Simulation summary

Formula  Space group  System  Functional  Remark  r2SCAN dissociative adsorption energy of N2 (adjacent fragments) [eV]
Sm2Mg2Zn15 intermetallic  #166  (0001)-oriented surface  r2SCAN meta-GGA  on the SmZn3 side of (0001), next to Mg, Sm and Zn  -1.17
Sr2ZnAl intermetallic  #38  (001)-oriented surface  r2SCAN meta-GGA  on the first side of (001), next to Al, Sr and Zn  -2.51
Mo2In intermetallic  #164  (01-11)-oriented surface  r2SCAN meta-GGA  on (01−11), next to Mo  -2.16
calcium lanthanum germanide (CaLaGe2)  #38  (001)-oriented surface  r2SCAN meta-GGA  on the La side of (001), next to Ca, Ge and La  -1.29
calcium indium nitride (Ca2InN)  #63  (001)-oriented surface  r2SCAN meta-GGA  on (001), next to Ca and N  0.96
Ca2RuZn3 intermetallic  #166  (10-11)-oriented surface  r2SCAN meta-GGA  on (10−11), nearest to Zn  -0.49